Computed values

At the r²SCAN level, CaScNi$_2$P$_2$ (P$\bar{3}$m1) shows an elastic constant C$_{11}$ of 241 GPa, an elastic constant C$_{12}$ of 111 GPa, an elastic constant C$_{13}$ of 58.7 GPa, an elastic constant C$_{33}$ of 148 GPa, an elastic constant C$_{44}$ of 50.2 GPa and an elastic constant C$_{14}$ of 2.2 GPa.